| Crystal | Symmetry | System | Method | Remark | Result |
|---|---|---|---|---|---|
| non-crystalline HfO2 carrying 6.7 fluorine atoms per nm² of surface | - | surface F atom (bonded to Hf, and to Hf of the adsorbate; 2.1 Å below the adsorbate-free surface's top heavy atom; one of 2 alike) beside intact adsorbed HfCl4, surface coverage 0.84 nm⁻² | PBEsol ΔSCF on r²SCAN+rVV10 geometries | its lab check passed, but had no case like this; one small patch, and a learned potential made the glass; the surface is metastable, as it has a lower form; a bond of the surface opens | BE(F 1s) relative to E_vac of the surface prior to adsorption (single-line experimental calibration) 690.87 eV |
| amorphous InGaZnO_x (In/Ga/Zn molar ratio 1/3/6) | - | 12 O atoms (those within 4 Å of the defect) at interstitial H (charge -1; as H on metal; nearest metals Zn at 1.6 Å, Zn at 1.8 Å, Ga at 2.5 Å, Zn at 3.1 Å and Zn at 3.3 Å) | r²SCAN | not checked against measurements; a learned potential made the glass; usually not the lowest form at this charge; without the cell's charged background, about 0.2 eV higher per unit of positive charge | average O 1s XPS binding-energy shift (initial-state approximation, referenced to the same atoms without the defect) -0.15 eV |
| unsaturated bond on a Si atom bonded to three other Si atoms, close to the interface of Al2O3 on Si(001) | - | 0.5 Å into the Si from interface 2, the lower (001) face of Si against Al2O3, total charge 0, reaction: among the atoms of Si-Cl + H2O, a step that breaks Si-Cl, Al-O and O-H and forms Si-O, Al-Cl and O-H | r²SCAN | one path at one site in one model; a more direct path may be much lower; the products have a lower arrangement; not checked against measurements | back-reaction barrier, E_b,rev 1.03 eV |
| one Zr atom in Pt(111) (substitutional site, top surface layer) | - | - | BEEF-vdW on rescaled rev-vdW-DF2 geometries | the same calculation in rev-vdW-DF2 missed its lab check on pure metals | Zr-for-Pt substitution energy vs. solid zirconium and platinum -3.68 eV; energy change on moving the impurity to this site from an equivalent site 4.6 Å below the surface 0.64 eV |
| surface step Si3H8* → SiH3SiH2* + SiH3* on CoSi(100), cobalt/silicon-terminated, precovered by 0.6 iPr-dad per nm² | - | 1.56 nm² cell, iPr-dad: 1,4-diisopropyl-1,4-diazabutadiene | RPBE//rev-vdW-DF2 | an adsorbate has partly split; an adsorbed state may be short-lived; it may split as it lands | activation energy from the adsorbed reactant 0.45 eV |
| unmodified tantalum (110) | - | ordered monolayer of the carboxylic acid C12H25NO2 (R-COOH → RCOO* + ½ H2, R = 11-aminoundecyl), grafting density 3.72 molecules/nm², 2 per simulation cell | optB88-vdW on rev-vdW-DF2 geometries | this kind of calculation missed its lab check; such changes were mostly too negative; noisy by about 0.05 eV; a carboxylate has bent over, and binds through its carbon too | change in work function after coating (Δφ) -1.28 eV |
| zinc-blende indium phosphide | F-43m, no. 216 | V_P–Be_In center, charge 0, Cs symmetry, local vibrational mode: the 4th highest of 9 | r²SCAN | may lie within the host's longitudinal optical band | harmonic wavenumber ν̃ 346 1/cm |
| amorphous InGaZnO4 of low density (4.75 g/cm³) | - | O atom (neighbours Ga at 1.83 Å (which has 4 O), Ga at 1.87 Å (4 O), In at 2.36 Å (6 O)), defect-free, quenched sample 8, rearranged to a lower form, 1 eV broadening, energy scale calibrated to ZnO's measured peak | r²SCAN with half a core hole | not checked against measurements; a learned potential made the glass | O K-edge σ_abs at peak 1 of 3 1.05 Mb; O K-edge XAS intensity at the top of peak 2 of 3 (as a cross section) 0.76 Mb; σ_peak (O K-edge XAS, peak 3 of 3) 0.54 Mb |
| clean rutile SnO2 (110) surface | - | ordered monolayer of the carboxylic acid C19H38O2 (R-COOH → RCOO* + H*, R = octadecyl, H* on a surface anion), grafting density 4.66 molecules/nm², 2 per simulation cell | optB88-vdW on rev-vdW-DF2 geometries | this kind of calculation missed its lab check; sensitive to the slab's thickness; such changes were mostly too negative; not every molecule is bonded to the surface; protons moved, so the layer isn't quite the equation's product | coating-induced vacuum level shift without band bending -2.08 eV |
| dimolybdenum carbide | Pbcn, no. 60 | vacancy-mediated migration of antimony, on the Mo site, paired with a V_Mo, axes a < c < b | optB86b-vdW on r²SCAN geometries | not checked against measurements; the host rearranges differently round the pair and the lone vacancy | vacancy–solute binding energy, positive for attraction 2.18 eV |
| interstitial O defect in the near-interface region of a HfO2/SiO2/Si0.5Ge0.5(001) stack with the Si0.5Ge0.5 strained to match Si | - | in amorphous SiO2, 0.8 Å from interface 1, where the upper (001) face of Si0.5Ge0.5 meets SiO2, in charge state 0 bonded to 2 Si, in charge state -2 to 2 Si | HISS | one site in one model; includes a wider rearrangement of the stack; its rebonding leaves an atom further out short of a bond; not converged with the cell's size; its depth differs with its charge; the same calculation in HSE06 missed its lab check | effective correlation energy U_eff at charge state -1 0.46 eV |
| an As vacancy near the interface of pseudomorphic Al0.25Ga0.75As on GaAs(001) | - | 5.0 Å into the Al0.25Ga0.75As from interface 1, at a site bonded to 1 Al + 3 Ga | TASK | one site in one model; one charge is only metastable; the same calculation in HSE06 missed its lab check | (+3/+2) charge transition level above the VBM of GaAs -0.10 eV; (+3/+1) charge transition level above the VBM of GaAs -0.31 eV; (+2/+1) charge transition level above the VBM of GaAs -0.52 eV |
| O vacancy with 2 added F atoms near the amorphous HfO2/amorphous InGa3Zn2O8 interface | - | within non-crystalline InGa3Zn2O8, 2.5 Å from interface no. 1 | r²SCAN | one site in one model; includes a wider rearrangement of the stack; a lower structure may be missing; not checked against measurements | BE (positive if bound) vs. 2 separate interstitial F 5.4 Å into a-InGa3Zn2O8, E_F set at the a-InGa3Zn2O8 VBM 1.98 eV |
| As vacancy in the interfacial region of pseudomorphic In0.5Ga0.5As on InP(001) | - | 6.6 Å deep in In0.5Ga0.5As from interface 1, site coordinated by 2 Ga and 2 In | HSE | one site in one model | total spin magnetisation in charge state +2 1 μB; minimum In–In distance across the vacancy (q = +2) 3.93 Å; largest atomic Hirshfeld spin population, on In, charge state +2 0.25 μB |
| reactant-side complex (gas-phase ligand exchange, Ti(CH3)Cl3 + AlH(CH3)2 → TiHCl3 + Al(CH3)3) | - | 2S+1 = 1 | ωB97M-V//ωB97X-D3(BJ) | not checked against measurements | ΔH(298 K) relative to separated reactants -87.3 kJ/mol |
| Si-site vacancy near SiO2 on Si(001), model #3 | - | Δz = 4.9 Å into Si from interface 1, site with coordination 4 (all Si) | HSE | one site in one model; a metastable level; a nearby site is lower; a lower state of another sort isn't counted; a broken-symmetry spin state; this method missed its lab check | (0/-2) charge transition level above the Si VBM 0.74 eV |
| 3C-silicon carbide | - | Cr_Si defect, charge state +1, 1 unpaired electron, free-carrier scattering neglected, defect concentration 1 × 10²⁰ cm⁻³, T = 300 K, RTA | r²SCAN + T-matrix and Boltzmann transport | this method missed its lab check on dopants that give free carriers; the defect's scattering is probably a little low; leaves out scattering by the defect's spin or reorientation; may not be converged in the phonon mesh | upper cutoff frequency for 50% of the cumulative phonon thermal conductivity 3.0 THz; phonon mean free path at 50% cumulative thermal conductivity 1100 nm |
| F dopant at the O site of amorphous Ga-Zn-O with cation ratio Ga:Zn = 1:2 | - | at an O site with original Zn–O bond lengths of 1.95, 1.97, 2.00 and 2.02 Å | HSE06 (relaxed in HSE06) | a learned potential made the glass; not checked against measurements; one site in one model; includes a lasting rearrangement of the glass | Fermi level, counted upwards from the conduction band minimum, at which the ion takes two electrons and parts into a neutral O vacancy and a distant ion (charge +1) 0.82 eV |
| amorphous InGaZnO_x (In/Ga/Zn molar ratio 10/1/1) | - | O atom (of a hydroxyl; neighbours In at 2.13 Å (which has 5 O), In at 2.16 Å (6 O); H at 0.986 Å; 0.99 Å from the defect) at interstitial H (charge -1; as a hydroxyl; nearest metals In at 2.4 Å, In at 2.5 Å, In at 2.7 Å, In at 2.9 Å and Ga at 3.2 Å) | HSE06 ΔSCF on r²SCAN geometries | a learned potential made the glass; it may ionize in a larger cell; metals trap two of the electrons, and in HSE06 such forms are almost never as stable as charge +1; includes a lasting rearrangement of the glass; without the cell's charged background, about 0.2 eV higher per unit of positive charge | ΔE_B(O 1s) with respect to the pristine-film O average 0.90 eV |
| amorphous InGaZnO_x (In/Ga/Zn molar ratio 3/2/1) | - | Zn atom (bonded to 4 O; 3.80 Å from the defect) at an O vacancy holding one H (charge -1; as H on metal; the missing O was bonded to 2 In, 1 Ga and 1 Zn; nearest metals Ga at 2.1 Å, In at 2.1 Å, Zn at 2.5 Å, In at 2.5 Å and In at 3.6 Å) | r²SCAN | such values missed their lab check; a learned potential made the glass; metals trap two of the electrons, and in HSE06 such forms are almost never as stable as charge +1; includes a lasting rearrangement of the glass | ⁶⁷Zn NQCC (C_Q) 35.7 MHz; asymmetry parameter of the nuclear quadrupole interaction 0.51 |
| wurtzite gallium nitride | - | Zn_Ga–Li_Ga center, overall spin moment 1 μB when the defect charge is 0, 2 μB when it is -1, metastable arrangement when it is -1 | DD-r²SCAN | from an extrapolated curve; such barriers missed their lab check, and real ones can be far lower | classical barrier for electron capture at charge state 0 (configuration-coordinate diagram) 0.04 eV; E_b (Marcus), electron capture, q = 0 0.03 eV; E_b,p (classical, CC diagram, q = -1 before capture) 1.55 eV; Marcus barrier for hole capture in charge state -1 0.93 eV |
| Ga2O3 in the amorphous state | - | O atom (bonded to 3 Ga at 1.81 to 1.97 Å) (the lower in coupling of 2 such), pristine, quenched model 7 | r²SCAN | such values missed their lab check; a learned potential made the glass | C_Q(¹⁷O) 4.54 MHz; asymmetry parameter of the nuclear quadrupole interaction 0.44 |
| vapor-phase ligand metathesis of ReCl5 with AlH(CH3)2 giving ReHCl4 and Al(CH3)2Cl | - | - | ωB97X-D3(BJ) | - | newly formed Re–H bond distance in product 1 1.63 Å; Mayer bond order of the new Re-H bond in the first product 0.94; q_Re (Hirshfeld, product 1) 0.43 e; Al-Cl distance (new bond, second product) 2.11 Å; Mayer's bond order for the new aluminum-chlorine bond in the second-listed product 1.14; q_Hirshfeld(Al) in product 2 0.58 e |
| hydroxylated anatase TiO2(001), with 4.7 terminal OH per nm² | - | reaction O-H* + ZrCp(NMe2)3 → O-Zr(C5H5)(NMe2)2* + HNMe2 (first ligand exchange), 1.28 nm² cell | r²SCAN+rVV10 | - | ZPE correction to the reaction energy, separated reactants → separated products 0.03 eV |